Calculated properties

hydroxylated m-ZrO2(-111) slab with 4.5 bridge-bonded OH per nm² of surface, surface Zr atom (bonded to 6 O, and to Cl of the adsorbate; 1.2 Å below the adsorbate-free surface's top heavy atom) beside reacted SiH2Cl2 (split into SiH2 (on O) and 2 × Cl (on Zr)), 0.75 nm⁻² coverage
functional: r2SCAN ΔSCF on r2SCAN+rVV10 geometries
remark: its lab check passed, but had no case like this; its calibration, in a metal, may not carry over; other products may be lower; less sure for a transition metal in a compound
Zr 3d5/2 binding energy (referenced to the vacuum level of the adsorbate-free surface, calibrated to one measured line): 186.29 eV

dried amorphous SiO2, with strained, exposed Si and 1.4 free OH per nm², Zr atom (in Cl3Zr; bonded to 3 Cl, and to O of the surface) of reacted ZrCl4 (split into Cl3Zr (on O) and Cl (on Si)), coverage 0.69 per nm²
functional: r2SCAN ΔSCF on r2SCAN+rVV10 geometries
remark: its lab check passed, but had no case like this; one small patch, and a learned potential made the glass; the surface is metastable, as it has a lower form; its calibration, in a metal, may not carry over; other products may be lower; less sure for a transition metal in a compound
Zr 3d5/2 binding energy (referenced to the vacuum level of the adsorbate-free surface, calibrated to one measured line): 188.51 eV